DFT results

At the HSE level, an O dangling bond (backed by one Ge) near the interface of GeO2 on Ge(111) (5.3 Å into the amorphous GeO2 from interface 2) (remark: one site in one model; shallow levels aren't counted) shows a charge state of lowest formation energy over the whole Ge band gap of -1 e.